- Ta7Co (Im-3m): PET-OMat-S (machine-learned potential) G_VRH 44.79 GPa, modulus of elasticity (Hill average) 124.6 GPa, C11 257.7 GPa, C12 155.9 GPa, C44 41.14 GPa, polycrystalline Poisson's ratio ν (Hill average) 0.391
- Ru4Co2PtNi (Amm2): LDA mean density of states in a window of roughly ±0.2 eV centred on EF 1.412 states/eV per atom, spin polarisation of the electronic states near the Fermi level 1.13 %, largest atomic spin magnetic moment 1.105 μB
- TiSnPtTe6 (Cm), -3.6% biaxial strain in the (010) plane: HSE06 theoretical bandgap energy 0.0 eV
- Ta2Cr3Fe (R-3m): optPBE-vdW (remark: doubtful: it includes the strain energy of another functional's geometry) E_form -0.1 eV atom⁻¹